Calculations on substitutional Au (Au_C) in diamond (carbon) (charge +2, spin 1/2, about C3v symmetry, nucleus: C with 4 C at 1.50 to 1.56 Å and 1 Au at 2.54 Å, 1.5 Å from the atom with the most spin, mean of 3 alike) with DD-PBE0 on HSE06 geometries yield an isotropic ¹³C hyperfine coupling a of -17.2 MHz, an axial ¹³C hyperfine coupling b (A∥ = a + 2b) of 1.68 MHz and a net spin on the atom (in its Voronoi cell) of 0.004 electrons.
Calculations on the reaction Al* + F* + CH3SH(g) → Al(SCH3)* + HF(g) at a top Al atom (originally bonded to 6 F) on α-AlF3(01-12) at its sixfold site (1.92 nm² cell) with rev-vdW-DF2//r2SCAN+rVV10 (remark: not checked against measurements) yield a reaction energy of the ligand's uptake of 0.74 eV.
With r2SCAN+rVV10, we obtain for the band of the symmetric N-H stretch of weakly hydrogen-bonded NH2 bonded to Si (3 modes per cell) at the reacting site before the step N-H* + Si(nPr)(OMe)3 → N-Si(nPr)(OMe)2* + MeOH on β-Si3N4(0001) with NH2 and NH coverages of 6.0 and 6.0 nm⁻² (slab model with a cell area of 1.5 nm²) (remark: such values missed their lab check in r2SCAN+rVV10; rough for a hydrogen-bonded group) an anharmonic wavenumber (Morse estimate) of 3339 cm-1.
With r2SCAN molecular dynamics, we obtain for the recoil ejection of HfF4 from the surface of reconstructed bare m-HfO2 (001), with O swapped for 2 F at 5.7 nm⁻² (outward kick normal to the surface on all of HfF4 including shared ligands, 3 Hf-O and 3 F-Hf bonds to the surface, Hf 1.69 Å below the highest atom, A = 1.06 nm², T = 0 K) (remark: not checked against measurements; may be off, as the trajectory didn't conserve energy well; the threshold for a recoil of one of its atoms alone could be quite different) a threshold recoil energy of 11.4 eV and a ratio of the threshold recoil energy to the frozen-atom removal energy of 1.07.
With DFT-HSE06, we obtain for Al on Hf's site next to La on Hf's site in HfZrO4 (Pc) (polar orthorhombic phase, Hf and Zr in alternate (001) planes, charge -1, spin 1/2, about C1 symmetry) (remark: this charge is never the stable one) a net spin on all the Al atoms of -0.01 electrons, a net spin on all the Hf atoms of 0.00 electrons, a net spin on all the La atoms of 0.01 electrons, a net spin on all the O atoms of 1.01 electrons and a net spin on all the Zr atoms of -0.01 electrons.
With PBEsol ΔSCF on r2SCAN+rVV10 geometries, we obtain for a Si atom (in Cl3Si; bonded to 3 Cl, and to C of the surface) of reacted SiCl4 (split into Cl3Si (on C and Si) and Cl (on Si)) on clean hexagonal 4H-SiC(11-20) (areal coverage of 0.93 per square nanometer) (remark: not checked against measurements; other products may be lower; less sure, as electrons probably drifted into a level that the hole pulls down) a core-level Si 2p3/2 binding-energy shift (relative to Si bonded to 4 Cl in gaseous SiCl4) of -1.55 eV.
Calculations on the reaction 2 Ni(acac)2(g) + 7/2 [Al(N(CH3)2)3]2(g) + 13/2 H2(g) → Ni2Al3(s) + 4 Al(N(CH3)2)2(acac)(g) + 13 HN(CH3)2(g) (acac: acetylacetonate) with ωB97M-V with measured sublimation enthalpies and rev-vdW-DF2's formation energy of the solid (remark: this method missed its lab check) yield a reaction enthalpy at 298 K of -0.62 eV.
Calculations on a Zn atom (bonded to 4 O; 3.52 Å from the defect) at interstitial H (charge -1; as H on metal; nearest metals Ga at 1.5 Å, Ga at 2.6 Å, Zn at 2.9 Å, Zn at 3.0 Å and Ga at 3.1 Å) in amorphous ternary oxide containing gallium and zinc in a mole ratio of 1 to 2 with DFT-r2SCAN (remark: not checked against measurements; a learned potential made the glass; usually not the lowest form at this charge; includes a lasting rearrangement of the glass; without the cell's charged background, about 0.2 eV higher per unit of positive charge; with the core hole its sign may differ) yield an initial-state Zn 1s binding-energy shift (relative to its element's mean in the defect-free film) of -0.03 eV and an initial-state Zn 1s binding-energy shift (relative to the same atom without the defect) of -0.05 eV.